DFT results

Within GGA-PBEsol, PtS (platinum(II) sulfide) in P42/m, tetragonal (+2% (100) biaxial strain) is found to have a strain energy Es of 8.650 meV atom⁻¹ and a mean in-plane stress σ∥ (positive = tensile) of 4.076 GPa.
Within MACE-MPA-0 (machine-learned potential), Pd3Au3In2 in Pmmm, orthorhombic (-1.5% [001] uniaxial strain) is found to have a strain energy Es of 0.737 meV atom⁻¹ and a longitudinal stress in uniaxial tension (+) or compression (−) of -0.870 GPa.
Within r2SCAN+D3(BJ)-ATM+SOC, stannite Cu2HgGeS4 in I-42m (+1% biaxial strain in the (100) plane) is found to have a strain energy Es of 0.977 meV atom⁻¹ and a mean in-plane stress σ∥ (positive = tensile) of 0.800 GPa.
wurtzite cadmium oxide in P63mc, hexagonal (+2% axial strain along [11-20] at fixed cross-section) was studied in PET-OMat-S (machine-learned potential), where its strain energy Es equals 2.538 meV atom⁻¹ and its longitudinal stress in uniaxial tension (+) or compression (−) equals 2.383 GPa.
alpha-yttrium disilicate (-0.5% [001] uniaxial strain) was studied in PET-OMAD-S (machine-learned potential), where its strain energy Es equals 0.132 meV atom⁻¹ and its longitudinal stress in uniaxial tension (+) or compression (−) equals -0.688 GPa.
Within SevenNet-l3i5 (machine-learned potential), HfZrSn2S8 in C2/m, monoclinic (+2.4% (001) biaxial strain) is found to have a strain energy Es of 6.258 meV atom⁻¹ and a mean in-plane stress σ∥ (positive = tensile) of 1.651 GPa.
Within PET-MAD-S 1.6 (machine-learned potential), Rh6CoNiAl8 in I4/mmm, tetragonal (-1.5% (001) biaxial strain) is found to have a strain energy Es of 5.382 meV atom⁻¹ and a mean in-plane stress σ∥ (positive = tensile) of -4.438 GPa.
OsRuRh8 in P2/m, monoclinic (-3% (100) biaxial strain, out-of-plane dimension fixed) was studied in GGA-PBEsol, where its strain energy Es equals 64.75 meV atom⁻¹ and its mean in-plane stress σ∥ (positive = tensile) equals -28.04 GPa.
Within SCAN+rVV10, ZrSn3Se8 in P-3m1, trigonal (shear strain of +3.38% between the [11-20] and [0001] directions) is found to have a strain energy Es of 1.072 meV atom⁻¹ and a shear stress of 0.367 GPa.
BaZrF6 (barium hexafluorozirconate) in Fm-3m, cubic (-0.75% (110) biaxial strain) was studied in PET-OMAD-S (machine-learned potential), where its strain energy Es equals 0.551 meV atom⁻¹ and its mean in-plane stress σ∥ (positive = tensile) equals -0.492 GPa.
Within MACE-MPA-0 (machine-learned potential), CoNi3Al4 in Pmmm (-1% biaxial strain in the (100) plane) is found to have a strain energy Es of 1.360 meV atom⁻¹ and a mean in-plane stress σ∥ (positive = tensile) of -1.784 GPa.
ordered InSe0.5S0.5 in P-6m2, hexagonal (+1% (0001) biaxial strain) was studied in SevenNet-l3i5+D3(BJ) (machine-learned potential), where its strain energy Es equals 1.592 meV atom⁻¹ and its mean in-plane stress σ∥ (positive = tensile) equals 0.893 GPa.
Within WC, hexagonal chromium disilicide (+1.5% (0001) biaxial strain) is found to have a strain energy Es of 6.604 meV atom⁻¹ and a mean in-plane stress σ∥ (positive = tensile) of 6.019 GPa.
Within MACE-MPA-0 (machine-learned potential), Co5Ni2Si2Ge2 in P3m1, trigonal (+2% axial strain along [11-20] at fixed cross-section) is found to have a strain energy Es of 4.225 meV atom⁻¹ and a longitudinal stress in uniaxial tension (+) or compression (−) of 5.570 GPa.
Within GFN1-xTB (tight binding), In4AlP4Sb in Imm2 (-1.5% biaxial strain in the (001) plane) is found to have a strain energy Es of 2.609 meV atom⁻¹ and a mean in-plane stress σ∥ (positive = tensile) of -1.062 GPa.
Within r²SCAN, Hg2Zn2S3Te in R3m (+0.5% biaxial strain in the (11-20) plane) is found to have a strain energy Es of 0.242 meV atom⁻¹ and a mean in-plane stress σ∥ (positive = tensile) of 0.410 GPa.
W2CoIr in Pmma, orthorhombic (-0.75% (010) biaxial strain) was studied in PET-MAD-S 1.6 (machine-learned potential), where its strain energy Es equals 3.023 meV atom⁻¹ and its mean in-plane stress σ∥ (positive = tensile) equals -4.687 GPa.
TiTa2Ge6 in C222 (+2.4% uniaxial strain along [001]) was studied in GGA-PBEsol (remark: doubtful), where its strain energy Es equals 9.417 meV atom⁻¹.
TiTaIrNi5 in Pmm2, orthorhombic (-1.5% (010) biaxial strain) was studied in r²SCAN, where its strain energy Es equals 7.031 meV atom⁻¹ and its mean in-plane stress σ∥ (positive = tensile) equals -6.277 GPa.
Pb2Mg2SSe3 in P4mm, tetragonal (-1.5% (110) biaxial strain) was studied in GGA-PBEsol, where its strain energy Es equals 5.486 meV atom⁻¹, its mean in-plane stress σ∥ (positive = tensile) equals -2.414 GPa and its harmonic mean of the directional hole effective masses equals 0.403 m_0.
NbV2Si in Ama2, orthorhombic (+0.5% (100) biaxial strain) was studied in PET-MAD-S 1.6 (machine-learned potential), where its strain energy Es equals 0.590 meV atom⁻¹ and its mean in-plane stress σ∥ (positive = tensile) equals 1.376 GPa.
rhombohedral graphite (C) in R-3m (-1.5% uniaxial strain along [11-20]) was studied in GFN1-xTB (tight binding), where its strain energy Es equals 6.603 meV atom⁻¹ and its longitudinal stress in uniaxial tension (+) or compression (−) equals -16.63 GPa.
Within GGA-PBEsol, Sc2In2Al3N7 in Cm (-0.8% uniaxial strain along [010]) is found to have a strain energy Es of 0.562 meV atom⁻¹ and a longitudinal stress in uniaxial tension (+) or compression (−) of -2.059 GPa.
Within PET-OMat-S (machine-learned potential), BaSrRh2O6 in P3m1, trigonal (+2.4% (0001) biaxial strain) is found to have a strain energy Es of 6.734 meV atom⁻¹ and a mean in-plane stress σ∥ (positive = tensile) of 2.869 GPa.
TiS3 (titanium trisulfide) in P21/m, monoclinic (shear strain of +1.5% between the [010] and [001] directions) was studied in r2SCAN+D3(BJ), where its strain energy Es equals 0.305 meV atom⁻¹ and its shear stress equals 0.349 GPa.
FeCo2Ga4 in I4/mmm, tetragonal (-1.2% (001) biaxial strain) was studied in PET-OMat-S (machine-learned potential), where its strain energy Es equals 2.238 meV atom⁻¹ and its mean in-plane stress σ∥ (positive = tensile) equals -2.187 GPa.
Ca2Ti2SnO8 in C2/m (+3% uniaxial strain along [001]) was studied in r²SCAN, where its strain energy Es equals 7.020 meV atom⁻¹ and its longitudinal stress in uniaxial tension (+) or compression (−) equals 5.890 GPa.
Within GFN1-xTB (tight binding), Pb4SSe2Te in C2/m, monoclinic (-0.75% (001) biaxial strain) is found to have a strain energy Es of 1.350 meV atom⁻¹ and a mean in-plane stress σ∥ (positive = tensile) of -1.089 GPa.
Within PET-OMAD-S (machine-learned potential), Hf3PbO in Cmcm, orthorhombic (-1% (010) biaxial strain) is found to have a strain energy Es of 2.570 meV atom⁻¹ and a mean in-plane stress σ∥ (positive = tensile) of -2.328 GPa.
Within EAM (force field), B2 PdAl in Pm-3m, cubic (+0.8% (001) biaxial strain) is found to have a strain energy Es of -1.738 meV atom⁻¹ and a mean in-plane stress σ∥ (positive = tensile) of -2.346 GPa.
Within PET-OMAD-S (machine-learned potential), tetragonal scheelite bismuth vanadate (-1% [001] uniaxial strain) is found to have a strain energy Es of 0.502 meV atom⁻¹ and a longitudinal stress in uniaxial tension (+) or compression (−) of -1.265 GPa.
ZnGa2SnO6 in R3, rhombohedral (+3% axial strain along [11-20] at fixed cross-section) was studied in GGA-PBEsol, where its strain energy Es equals 8.918 meV atom⁻¹ and its longitudinal stress in uniaxial tension (+) or compression (−) equals 9.180 GPa.